Crystal	Case	Theory	Remark	Activation barrier (from the adsorbed state) [eV]	Transition-state energy (relative to the separated reactants) [eV]	Reverse barrier (from the adsorbed products) [eV]
α-cristobalite SiO2(101) surface with 4.9 single silanol groups/nm²	reaction O-Si(SiCl3)Cl2* + H2O + NH3 → O-Si(SiCl3)Cl(OH)* + NH3·HCl (co-reactant's ligand exchange; following O-H* + Si2Cl6 → O-Si(SiCl3)Cl2* + HCl; the grafted Si is bonded to one O of the surface; SiCl3 = trichlorosilyl), lateral cell size 1.63 nm²	RPBE//r²SCAN+rVV10	r2SCAN+rVV10 missed its lab check on barriers	0.40	-0.29	0.87